First-principles data

r2SCAN run on GdZnIn(0001) in P6_3/mmc, #194, terminated by a half layer of Gd over ZnIn finished: magnetic moment within the atomic spheres of the uppermost Gd atoms = 7.37 μ_B
r2SCAN run on ZnMnCrS4(1 0 1) in Imma, #74, terminated by a half layer of Mn over Zn finished: magnetic moment within the atomic spheres of the uppermost Mn atoms = 4.11 μ_B, magnetic moment within the atomic spheres of the uppermost Cr atoms = 2.75 μ_B
r2SCAN+rVV10 run on Mn3SbTe3 in P63/m, (11-20) surface, ending in half a plane of Sb over Mn finished: magnetic moment within the atomic spheres of the uppermost Sb atoms = 0.41 μ_B, magnetic moment within the atomic spheres of the uppermost Mn atoms = 4.00 μ_B
r2SCAN run on UAsP(0 0 1) in P4/nmm, #129, terminated by a half layer of As over U finished: magnetic moment within the atomic spheres of the uppermost U atoms = 2.07 μ_B
r2SCAN run on Ni2FeO4(1 1 1) in Fd-3m, #227, terminated by a half layer of Ni over Fe finished: magnetic moment within the atomic spheres of the uppermost Ni atoms = 1.34 μ_B, magnetic moment within the atomic spheres of the uppermost Fe atoms = 3.35 μ_B
r2SCAN run on MgFeIr4Ga2 in P4/mmm, (101) surface, ending in half a plane of MgFe over 2 Ir finished: magnetic moment within the atomic spheres of the uppermost Fe atoms = 3.31 μ_B
r2SCAN+U run on Nd2CoMnO6 in P21/c, (10-1) surface, ending in O over O and O (remark: 4f moments left out) finished: magnetic moment within the atomic spheres of the uppermost Co atoms = 2.47 μ_B, magnetic moment within the atomic spheres of the uppermost Mn atoms = 2.69 μ_B
r2SCAN+U+rVV10 run on MoO(PO4) in P4/n, #85, (0 0 1)-oriented surface, terminated by O over Mo and 4 O finished: magnetic moment within the atomic spheres of the uppermost Mo atoms = 0.41 μ_B
r2SCAN run on CuPO3F in P-1, (010) surface, ending in half a plane of O over CuO, F, P, O, half a plane of O and F finished: magnetic moment within the atomic spheres of the uppermost Cu atoms = 0.64 μ_B
r2SCAN+U run on Sr3MnSi2O8(0001) in P-3m1, #164, terminated by O over a half layer of Sr and Si finished: magnetic moment within the atomic spheres of the uppermost Mn atoms = 4.17 μ_B
r2SCAN run on NiSc7Cl12(11-20) in R-3, #148, terminated by Cl over Cl and Cl finished: magnetic moment within the atomic spheres of the uppermost Sc atoms = 0.00 μ_B
r2SCAN run on Ni5O4(AsO4)2(0 1 0) in C2/m, #12, terminated by Ni2O4 over NiO4As2 finished: magnetic moment within the atomic spheres of the uppermost Ni atoms = 1.56 μ_B
r2SCAN run on YCo4B(10-11) in P6/mmm, #191, terminated by a half layer of Y over Co finished: magnetic moment within the atomic spheres of the uppermost Co atoms = 1.90 μ_B
r2SCAN run on Ce2Pt2In(2 0 1) in P4/mbm, #127, terminated by Pt over Ce finished: magnetic moment within the atomic spheres of the uppermost Ce atoms = 0.99 μ_B
r2SCAN+U run on Fe10O11(0 1 0) in P-1, #2, terminated by a half layer of O over Fe and O finished: magnetic moment within the atomic spheres of the uppermost Fe atoms = 3.20 μ_B
r2SCAN run on BaSr2FeO5(0 0 1) in Immm, #71, terminated by Sr over O finished: magnetic moment within the atomic spheres of the uppermost Fe atoms = 3.20 μ_B